Computed values

When gaseous SnH3(NHtBu) (name: (tert-butylamido)trihydridotin) is calculated with ωB97M-V//ωB97X-D3(BJ) (remark: not checked against measurements), the IP_vert is 8.39 eV and the AIE is 7.76 eV. When gaseous CoCp(C2H4)2 (name: (cyclopentadienyl)bis(ethylene)cobalt) is calculated with PBE0-D3(BJ)//ωB97X-D3(BJ) (remark: not checked against measurements), the IP_vert is 6.73 eV. We ran r2SCAN-D4//ωB97X-D3(BJ) on gaseous ZrBr3 (name: zirconium tribromide) and found that its IP_vert is 7.77 eV. When gaseous ZrF3 (name: zirconium trifluoride) is calculated with PBE0-D3(BJ)//ωB97X-D3(BJ), the IP_vert is 8.24 eV. We ran PBE0-D3(BJ)//ωB97X-D3(BJ) on gaseous NiCl2(PH3) (name: dichloro(phosphine)nickel) (remark: not checked against measurements) and found that its IP_vert is 9.56 eV, its AIE is 9.09 eV, its vertical electron affinity is 2.18 eV, its EA (adiabatic) is 2.44 eV and its vertical detachment energy of the anion is 2.73 eV. We ran ωB97M-V//ωB97X-D3(BJ) on gaseous GaMe (name: methylgallium) and found that its IP_vert is 7.93 eV. When gaseous ZrHF (name: fluorohydridozirconium) is calculated with PBE0-D3(BJ)//ωB97X-D3(BJ) (remark: not checked against measurements), the IP_vert is 7.20 eV, the AIE is 7.08 eV, the vertical electron affinity is 0.72 eV, the EA (adiabatic) is 0.75 eV and the vertical detachment energy of the anion is 0.79 eV. We ran PBE0-D3(BJ)//ωB97X-D3(BJ) on gaseous HfF3(NMe2) (name: (dimethylamido)trifluorohafnium) (remark: not checked against measurements) and found that its IP_vert is 8.97 eV, its EA (adiabatic) is 0.07 eV and its vertical detachment energy of the anion is 1.67 eV.